DFT results

Within r²SCAN, Sr$_3$TeO$_6$ (space group P2$_1$/c) is found to have an energy of formation of -2.55 eV/atom.
MgCdSe2 (space group Pna21) (temperature: 300) was studied in r2SCAN+rVV10, where its lattice thermal conductivity in its best direction at 300 K by the Boltzmann equation in r2SCAN equals 4.73 W/(m K), its mean lattice thermal conductivity with one isotope of each element at 300 K by the Boltzmann equation in r2SCAN equals 4.29 W/(m K), its share of the heat-carrying phonons' scattering that is by four-phonon collisions at 300 K by the Boltzmann equation in r2SCAN equals 17.9 %, its free path beyond which half of the heat is carried at 300 K by the Boltzmann equation in r2SCAN equals 102.4 nm, its lattice thermal conductivity along a at 300 K by the Boltzmann equation in r2SCAN equals 3.84 W/(m K) and its lattice thermal conductivity along b at 300 K by the Boltzmann equation in r2SCAN equals 4.01 W/(m K).
Within r²SCAN, TiGaOF$_5$ (space group P1) is found to have an energy of formation of -3.22 eV/atom.
Sn$_3$Ti$_{10}$Sb$_3$ (11$\bar{2}$2) (space group P$\bar{6}$2m) was studied in GGA-PBEsol, where its surface energy equals 1.51 J/m2.
In$_5$Os$_2$Zr$_4$ (space group P2/m) was studied in Eliashberg theory (on r2SCAN's linear response, with PBEsol's spin-orbit correction), where its Sommerfeld coefficient γ in r2SCAN, with any correction for spin-orbit coupling equals 22.18 mJ/(mol K²), its superconducting temperature by anisotropic Eliashberg theory in r2SCAN, with any correction for spin-orbit coupling equals 2.3 K, its electron-phonon coupling λ equals 0.58, its superconducting temperature by isotropic Eliashberg theory in r2SCAN, with any correction for spin-orbit coupling equals 1.9 K, its spread of the superconducting gap over the Fermi surface in r2SCAN, with any correction for spin-orbit coupling equals 45 % and its London penetration depth without defects in r2SCAN, with any correction for spin-orbit coupling equals 88 nm.
Ti$_2$Pr$_2$O$_7$ (space group Fd$\bar{3}$m) was studied in r²SCAN, where its shear modulus equals 100 GPa and its Young's modulus equals 257 GPa.
ZnCd$_2$Te$_2$Se (space group Cm) was studied in r²SCAN, where its energy of formation equals -0.63 eV/atom.
Sc$_2$Ba$_3$O$_6$ (space group I4/mmm) was studied in derived from HSE06 and from r2SCAN's bands fitted to HSE06's (with spin-orbit coupling), where its calculated band gap with spin-orbit coupling equals 3.43 eV.
Within HSE06, Rb3MnF7 (space group P4/mbm) (remark: the magnetic order is undecided) is found to have a largest atomic moment of 2.51 μB, a magnetisation of 0.18 T and a lead of parallel spins over the best other order of 0.0 meV per magnetic atom.
Al$_4$Co$_2$Mn (space group R$\bar{3}$m) was studied in r²SCAN, where its width of the hyperbolic range of photon energy equals 0.33 eV, its chroma C* equals 10, its lightness L* equals 74, its redness a* equals 3, its yellowness b* equals 9 and its least plasma energy over polarisations equals 1.32 eV.
LaGaTe2 (space group P21/m) was studied in r2SCAN+rVV10, where its energy of formation equals -1.26 eV/atom.
Within r2SCAN+rVV10, CoTa$_2$Si$_2$ (space group C2/m) is found to have a largest atomic moment of 0.60 μB, a magnetisation of 0.00 T, a size of the spin polarisation at Fermi level of 0.00 % and a lead of parallel spins over the best other order of -20 meV per magnetic atom.
Within DD-r2SCANH with spin-orbit coupling, Cu6SnMoS8 (space group F-43m) is found to have a calculated band gap of 1.64 eV.
Within DD-r2SCANH with spin-orbit coupling, BiGaTeO6 (space group P312) is found to have an excess of the least direct gap over the band gap by DD-r2SCANH of 0.03 eV.
Within HSE06, Sr$_6$YGaB$_6$O$_{18}$ (space group R$\bar{3}$) is found to have a calculated least direct gap of 6.60 eV and a calculated band gap with spin-orbit coupling of 6.53 eV.
Bi$_2$Mn$_2$Ca (space group P$\bar{3}$m1) was studied in r²SCAN, where its volume equals 28.2 Å³/atom.
Hf$_4$UN$_6$ (space group Cmcm) was studied in r2SCAN+rVV10, where its ratio of the second-greatest to the greatest of the three principal plasma energies equals 0.62, its share of sunlight that a flat surface absorbs equals 56 %, its transmittance of daylight through a film 10 nm thick equals 72 %, its plasmonic quality −ε1/ε2 at 633 nm equals 0.29, its reflectance at 633 nm equals 39 % and its contrast of the reflectance between polarisations at 633 nm equals 24 points.
Within DD-RSH-CAM with spin-orbit coupling, ZnBaO$_2$ (space group P3$_1$21) is found to have a calculated excess of the least direct gap over the band gap by DD-RSH-CAM of 0.02 eV.
Within r²SCAN, tetragonal CoLa$_2$O$_4$ (space group I4/mmm) is found to have a shear modulus of 71 GPa and a Young's modulus of 185 GPa.
Within r²SCAN, Ag$_3$BO$_3$ (space group R32) is found to have a calculated band gap of 0.00 eV.
Within rev-vdW-DF2, Al$_5$Ta (space group P6$_3$22) is found to have a density of 5.40 g/cm³, an energy above competing phases of 51 meV/atom and a states at Fermi level of 0.65 per eV per atom.
Sc$_2$AsTe (space group R$\bar{3}$m) was studied in r²SCAN, where its volume equals 22.9 Å³/atom.
Within PBEsol, with HSE06's band energies, Ga$_2$CaP$_2$ (space group P6$_3$/mmc) is found to have an acoustic phonons' share of the electrons' resistance, to the nearest 5% of 10 %, a momentum relaxation time of electrons of 33 fs, an electron mobility from full matrix elements, along the best axis of 250 cm²/(V s), a size of the Seebeck coefficient with 10¹⁸ electrons per cm³, by that model of 480 μV/K, an electrons' density-of-states mass on HSE06's bands of 1.44 mₑ and an acoustic phonons' share of the holes' resistance, to the nearest 5% of 0.00 %.
Within r2SCAN+U, MoWO$_4$ (space group P2$_1$/c) is found to have a calculated band gap of 0.00 eV.